Computed values

Compound  Case  Method  Remark  Result
hydroxylated monoclinic ZrO2(-111), with 4.5 bridging OH per nm², after replacing 1.5 OH per nm² by Br  reaction OH(surface) + 1/2 Br2(g) → Br(surface) + 1/2 O2(g) + 1/2 H2(g), 1.33 nm² cell  rev-vdW-DF2//r2SCAN+rVV10  not checked against measurements  coverage-averaged reaction energy, 0 → this coverage 1.34 eV
initially bare amorphous Al2O3, after replacing 2.7 O per nm² by 2 Cl each  reaction O(surface) + Cl2(g) → 2 Cl(surface) + 1/2 O2(g), 1.11 nm² cell  r2SCAN+rVV10  not checked against measurements; a rebuilt layer, which a real surface needn't reach; one patch of a glass that a learned potential made  coverage-averaged reaction energy, 0 → this coverage -0.99 eV
bare Cu(111) following fluorine adsorption, 18.2 × 10¹⁴ cm⁻² F added  reaction 1/2 F2(g) → F(surface), in-plane supercell area: 0.66 nm2  rev-vdW-DF2//r2SCAN+rVV10  r2SCAN+rVV10 missed its lab check; a rebuilt layer, which a real surface needn't reach  coverage-averaged reaction energy, 0 → this coverage -2.52 eV; mean reaction energy between 13.7 nm⁻² and this coverage -2.28 eV
bare Al(110) following fluorine adsorption, 8.9 × 10¹⁴ cm⁻² F added  reaction F(g) → F(surface), in-plane supercell area: 0.90 nm2  rev-vdW-DF2//r2SCAN+rVV10  r2SCAN+rVV10 missed its lab check; a rebuilt layer, which a real surface needn't reach  coverage-averaged reaction energy, 0 → this coverage -5.73 eV
AlN(0001), with NH2 on three in four of the top Al atoms and NH3 on the rest, after adsorbing 4.0 HF per nm²  reaction HF(g) → HF(surface, split or whole), 1.00 nm² cell  RPBE//r2SCAN+rVV10  not checked against measurements; the polar slab has an unscreened field  coverage-averaged reaction energy, 0 → this coverage -1.60 eV; mean reaction energy between 2.0 nm⁻² and this coverage -1.60 eV
initially clean GaN(10-10) with 1.0 adsorbed HCl molecules per nm²  reaction HCl(g) → HCl(surface, split or whole), in-plane supercell area: 0.99 nm2  RPBE//r2SCAN+rVV10  not checked against measurements  coverage-averaged reaction energy, 0 → this coverage -2.50 eV
initially bare wurtzite ZnO(10-10) with 8.9 × 10¹⁴ O cm⁻² each replaced by 2 F  reaction O(surface) + F2(g) → 2 F(surface) + 1/2 O2(g), in-plane supercell area: 1.34 nm2  RPBE//r2SCAN+rVV10  not checked against measurements  coverage-averaged reaction energy, 0 → this coverage -4.12 eV
hydroxylated monoclinic HfO2(001) surface bearing 7.6 bridging OH/nm², after 0.9 OH/nm² were substituted by F  reaction OH(surface) + 1/2 F2(g) → F(surface) + 1/2 O2(g) + 1/2 H2(g), in-plane supercell area: 1.05 nm2  rev-vdW-DF2//r2SCAN+rVV10  not checked against measurements  coverage-averaged reaction energy, 0 → this coverage -0.72 eV